Al2AuPd4Y (#139) by r2SCAN meta-GGA → magnetic moment per atom 0.00 μB per atom
RbMnF4 (R-3) by r2SCAN+U → max. atomic moment 3.23 Bohr magnetons, saturation magnetic polarisation Js 0.48 T, energy advantage of parallel spin alignment over the best alternative arrangement 9.8 meV per magnetic atom; vs measured: RbMnF4 (P21/c): ordered moment = 2.47 μB (for Mn, low temperature, neutron diffraction)